Calculated properties

Si6GeC5 in No. 5 by vdW-DF-C09 (remark: doubtful: it includes the strain energy of another functional's geometry) -> alloy formation enthalpy from the Imm2 parent compounds SiGe and SiC 60.83 meV per atom
A15 Mo3Al in No. 223, gallium substitutional on aluminum, substitution level 1/8 by DFT (PBEsol) -> substitution energy 0.18 eV